First-principles data

## oxygen vacancy (V_O) close to the interface between amorphous SiO2 and amorphous InGaZnO4 (model 2), depth in a-InGaZnO4 = 3.2 Å, relative to interface 1
DFT-r2SCAN results
remark: one site in one model; shallow levels aren't counted; a nearby site is lower; a lower state of another sort isn't counted; a lower structure may be missing
stable charge with the Fermi level at the VBM of amorphous InGaZnO4: 2 e
stable charge with the Fermi level at the CBM of amorphous InGaZnO4: 0.00 e